When an O vacancy with added 2 F near the interface of orthorhombic Hf0.5Zr0.5O2(100) on amorphous SiO2 (0.7 Å deep in the o-phase Hf0.5Zr0.5O2, relative to interface 1) is calculated with r2SCAN (remark: one site in one model; not checked against measurements), the binding energy (positive if bound) relative to 2 separate atoms of interstitial F 3.5 Å into the orthorhombic Hf0.5Zr0.5O2 (Fermi level at the VBM of orthorhombic Hf0.5Zr0.5O2) is -1.07 eV, the binding energy (positive if bound) relative to 2 separate atoms of interstitial F 3.5 Å into the orthorhombic Hf0.5Zr0.5O2 (Fermi level at mid-gap of orthorhombic Hf0.5Zr0.5O2) is 3.00 eV and the binding energy (positive if bound) relative to 2 separate atoms of interstitial F 3.5 Å into the orthorhombic Hf0.5Zr0.5O2 (Fermi level at the CBM of orthorhombic Hf0.5Zr0.5O2) is 1.79 eV.